First-principles data

compound	case	theory	remark	defect level (0/-2) above E_V of 4H-SiC [eV]
C vacancy near the interface of SiO2 on 4H-SiC(11-20)	site coordinated to 4 Si in the 4H-SiC layer, at a distance of 3.8 Å from interface 2	TASK	one site in one model; includes a wider rearrangement of the stack; the carrier is trapped on other atoms nearby; the same calculation in HSE06 missed its lab check	2.47